Computed values

According to HSEsol, Y7Al24CrO48 (yttrium aluminum chromium oxide) (space group C2, No. 5) (remark: the magnetic order is undecided) has a net magnetic moment of 0.04 μB per atom.
According to r²SCAN+rVV10, Mg5Al7O16 (magnesium aluminum oxide) (space group P2/m, No. 10) has an elongation of the equilibrium shape of 1.01, a flatness of the equilibrium shape of 1.03, a mean surface energy of the equilibrium shape of 1.586 J/m², a formation energy of a 5 nm particle of -3.032 eV per atom and a sphericity of the equilibrium shape of 0.89.
According to r2SCAN, MgNi27Si26 (magnesium nickel silicide) (space group Pm-3m, No. 221) has a density of 6.54 g/cm³, an energy above competing phases of 215 meV/atom, a cohesive energy of 4.87 eV/atom and a states at Fermi level of 0.22 per eV per atom.
At the r2SCAN level, LuFe2 intermetallic (space group P6_3/mmc, No. 194) shows a density of 10.06 g/cm³, an energy above competing phases of 20 meV/atom, a cohesive energy of 4.60 eV/atom and a states at Fermi level of 0.97 per eV per atom.